With r2SCAN, we obtain for a Zn atom (bonded to 4 O; 3.47 Å from the defect) at interstitial H (charge -1; as H on metal; nearest metals Zn at 1.7 Å, Zn at 1.8 Å, Zn at 3.5 Å, Ga at 3.6 Å and In at 3.7 Å) in amorphous InGaZnO4 of low density (5.24 g/cm³) (remark: not checked against measurements; a learned potential made the glass; usually not the lowest form at this charge; includes a lasting rearrangement of the glass; without the cell's charged background, about 0.2 eV higher per unit of positive charge; with the core hole its sign may differ) an initial-state Zn 1s core-level binding energy shift relative to the Zn average in the defect-free film of -0.14 eV and an initial-state ΔBE(Zn 1s) vs. the same atom without the defect of -0.01 eV.